According to r²SCAN+SOC, tetragonal Ti₂VPt (No. 123) has a calculated band gap of 0.00 eV.